First-principles data

When hexagonal lutetium platinum phosphide LuPtP [P-6m2] is calculated with DFT-PBEsol, the atomic volume is 18 Å³ per atom.
We ran hybrid DFT (HSE06) on the Te_Lu defect in M-type LuTaO4 [C2/c] (1 in 4) and found that its calculated largest gap near EF is 3.179 eV, its calculated E_gap (HOMO-LUMO) is 0.973 eV, its net μ_spin per cell is 1 μ_B and its maximum atom-resolved spin moment is 0.238 μ_B.